Crystal, System, Method, Remark, Result
"Br-terminated Si(100)-(2×1), one Br per dimer atom", "etch step (*Si)2SiBr2 + HBr(g) → (*Si)SiBr3 + *SiH (HBr breaking the Si-Si back bond; once the site has reacted with 1 Br2), 1.18 nm² cell", HSE06-D3(BJ)//r²SCAN+rVV10, not checked against measurements; includes the strain of a crowded layer; one ligand starts as a bridge to another atom, binding energy of the reactant on the surface before reaction (negative if bound) -0.28 eV
α-cristobalite SiO2(101) with 2.4 -OSi(CH3)3 nm⁻² and 2.4 OH nm⁻², "etch step (*O)Si(CH3)3 + HI(g) → (*O)SiI(CH3)2 + CH4(g) (HI replacing CH3), 1.63 nm² cell", ωB97M-V//r²SCAN+rVV10, not checked against measurements, "binding energy of the reactant on the surface before reaction (negative if bound) -0.19 eV; E_rxn, isolated reactants to isolated products -1.01 eV; reaction energy from the separated reactants to the separated products, at the best site found -1.05 eV; reaction energy from the separated reactants to the adsorbed products, before desorption -1.23 eV; desorption energy of the volatile product 0.22 eV"
"Si0.5Ge0.5(100)-(2×1), with one Cl on each dimer atom", "etch step (*Ge)(*Si)SiCl2 + HCl(g) → (*Si)SiCl3 + *GeH (HCl breaking the Si-Ge back bond; once the site has reacted with 1 Cl2), 1.22 nm² cell", HSE06-D3(BJ)//r²SCAN+rVV10 with a ωB97M-V cluster correction, not checked against measurements; includes the strain of a crowded layer; one random arrangement of the alloy, binding energy of the reactant on the surface before reaction (negative if bound) -0.18 eV
"β-Si3N4(0001), surface coverage 6.0 NH2 nm⁻² and 6.0 NH nm⁻²", "reaction N-H* + SiH2(NEt2)2 → N-SiH2(NEt2)* + HNEt2 (first ligand exchange), 1.50 nm² cell", ωB97M-V//r²SCAN+rVV10 with a CCSD(T) cluster correction, not checked against measurements, "pre-reaction adsorption energy, negative when bound -0.71 eV; energy of reaction between isolated reactants and isolated products -0.51 eV; reaction energy from separated reactants to adsorbed products, before desorption -0.86 eV; desorption energy of the gas-phase product 0.35 eV"